CdS in F-43m, under [111] uniaxial tensile stress
functional: r²SCAN
Young's modulus E in the linear elastic regime: 68 GPa

ZnTe in F-43m, As on Te's site, charge -1, no free-carrier scattering, 1e20 defects/cm³
functional: r²SCAN + T-matrix and Boltzmann transport
remark: this method missed its lab check on dopants that give free carriers
mean phonon-defect scattering rate τ⁻¹ at 0.5 THz from the mass perturbation VM alone: 0.015 ns⁻¹
mean phonon-defect scattering rate τ⁻¹ at 1 THz from the mass perturbation VM alone: 0.31 ns⁻¹
mean phonon-defect scattering rate τ⁻¹ at 1.5 THz from the mass perturbation VM alone: 2.9 ns⁻¹
mean phonon-defect scattering rate τ⁻¹ at 2 THz from the mass perturbation VM alone: 7.7 ns⁻¹

amorphous In-Ga-O with In:Ga = 3:1, In atom (with a share of the trapped electrons; neighbours O at 2.13, 2.17, 2.18 and 2.25 Å; nearest metal In at 3.07 Å; 1.74 Å from the defect) at an O vacancy (charge 0; the missing O was bonded to 4 In; nearest metals In at 1.7 Å, In at 2.2 Å, In at 2.4 Å, In at 2.8 Å and In at 3.3 Å)
functional: LAK on r²SCAN geometries
remark: such values missed their lab check, which had only other elements; a learned potential made the glass; it may ionize in a larger cell; the sign means little, as η is near 1
nuclear quadrupole interaction constant C_Q(¹¹⁵In): 199 MHz
quadrupolar asymmetry: 0.85

amorphous InGaZnO4 with a surface OH density of 6.9 nm⁻², surface O atom (bonded to 2 Zn, and to Zr of the adsorbate; accepting an H bond from O; 1.7 Å below the adsorbate-free surface's top heavy atom) beside the adsorbed product of the step O-H* + O-Zr(NMe2)3* → (O)2Zr(NMe2)2* + HNMe2 (earlier: Zr(NMe2)4 binds at O-H and loses NMe2 as HNMe2), adsorbed at an areal density of 0.86/nm²
functional: PBEsol ΔSCF on r²SCAN+rVV10 geometries
remark: its lab check passed, but had no case like this; one small patch, and a learned potential made the glass; the surface is metastable, as it has a lower form; the product may have lower forms
binding energy Eb of the oxygen 1s level with respect to the vacuum level of the surface without adsorbates (calibrated to one measured line): 534.44 eV
oxygen 1s core-electron binding energy shift (ΔCEBE) from the same level in the substrate: -0.20 eV

hydroxylated m-HfO2(001) at a bridging OH coverage of 7.6 nm⁻², surface Hf atom (bonded to 6 O, and to C of the adsorbate; 1.1 Å below the adsorbate-free surface's top heavy atom) beside intact adsorbed CO, adsorbed at an areal density of 0.95/nm²
functional: PBEsol ΔSCF on r²SCAN+rVV10 geometries
remark: its lab check passed, but had no case like this; its calibration, in a metal, may not carry over; less sure for a transition metal in a compound
binding energy Eb of the hafnium 4f7/2 level with respect to the vacuum level of the surface without adsorbates (calibrated to one measured line): 21.05 eV

gas-phase ligand exchange Co(acac)2 + Si2H6 → CoH(acac) + CH3C(O)CHC(CH3)OSiH2SiH3, acac: acetylacetonate
functional: r²SCAN-D4//ωB97X-D3(BJ)
remark: not checked against measurements; the saddle lies below the separated products
quartet-path enthalpy barrier at 298 K measured from the separated reactants: 68.3 kJ/mol

near-interface Si dangling bond (three N neighbours) with an extra F, Si3N4 on polar-face Al0.25Ga0.75N, Si3N4/Al0.25Ga0.75N interface #2 (N-polar, (000-1)), 5.1 Å on the amorphous Si3N4 side
functional: HSE06
remark: one site in one model; shallow levels aren't counted; a lower structure may be missing
stable charge from the valence band maximum to the conduction band minimum of Al0.25Ga0.75N: 0.00 e

bare β-Ga2O3 (010) surface, C atom (bonded to 2 C and N) of intact adsorbed aniline, adsorbed at an areal density of 0.73/nm²
functional: r²SCAN ΔSCF on r²SCAN+rVV10 geometries
remark: its lab check passed, but had no case like this; the surface is metastable, as it has a lower form
binding energy Eb of the carbon 1s level with respect to the vacuum level of the surface without adsorbates (calibrated to one measured line): 292.14 eV